Computed values

| compound | symmetry | case | theory | result |
|---|---|---|---|---|
| Cd2Si2PSbAs2 | #5 | [010] axis strained uniaxially by -1% | HSE06 | length of lattice vector a 12.47 Å; unit cell dimension b 5.902 Å; c-axis lattice parameter 6.005 Å; theoretical density 4.925 g/cm^3; nearest-neighbor distance averaged over all atoms 2.402 Å; minimum distance from Cd to its nearest neighbors 2.559 Å |
| Cd2Ba2P2O | #139 | - | HSE06 | C33 76.72 GPa; C44 19.12 GPa; Poisson's ratio from the Hill-averaged bulk and shear moduli 0.270; longitudinal sound speed in the polycrystalline material 3.958 km/s; speed of sound (shear waves, polycrystal) 2.223 km/s; Debye temperature Θ_D from the average sound velocity 253.5 K |